First-principles data

crystal  symmetry  method  electron band mass [m0]
ThCmO4  I41/amd  r²SCAN  8.00
PbS2 (lead(IV) sulfide)  I4/mcm, #140  r²SCAN  0.20
AcBiPa2O8 (actinium bismuth protactinium oxide)  Pmmm, #47  r²SCAN  1.50
Lu15YO24 (lutetium yttrium oxide)  C2, #5  r²SCAN  0.46
Tl2FeCl3F  Immm  r2SCAN+U+rVV10  0.41
NaAlOS  Pmc21  r²SCAN  0.36
Ca2ZnWO6  C2/m  r²SCAN  2.60
Rb4Al2S5 (rubidium aluminum sulfide)  Pna2_1, #33  r2SCAN+rVV10  0.35
K3SrCd2Cl9 (potassium strontium cadmium chloride)  P-3m1, #164  r2SCAN+rVV10  0.40
Ca1 Ge1 O6 W1  P-31c, #163  r²SCAN  1.00
C12H15N3S  P-1, #2  r2SCAN+rVV10  1.60
Ba1 O8 P2 Tc1  C2/m, #12  r²SCAN  19.00
AgAuO2 (silver gold oxide)  P2_1/c, #14  r²SCAN  0.72
LiYI3 (lithium yttrium iodide)  P2_1/m, #11  r2SCAN+rVV10  1.30
CrTi3Sb2(PO4)6  P1  r2SCAN+U  22.00
K6NiBr8 (potassium nickel bromide)  Fm-3m, #225  r2SCAN+U+rVV10  6.70
O3 Ra1 Te1  P2_1/m, #11  r²SCAN  2.30
Cs7NaSi8 (cesium sodium silicide)  Pa-3, #205  r²SCAN  0.77
Gd4OsCl4 (gadolinium osmium chloride)  C2/c, #15  r2SCAN+rVV10  5.00
SbAsTeSe2  R3m  r2SCAN+rVV10  0.14
Ge1 Na4 O3  Cc, #9  r²SCAN  1.60
H1 K1 Na2 O2  I4mm, #107  r²SCAN  0.42
Ba2ErInS5 (barium erbium indium sulfide)  Cmc2_1, #36  r2SCAN+rVV10  0.35
K2CdPdF6 (potassium cadmium palladium fluoride)  Fm-3m, #225  r²SCAN  1.90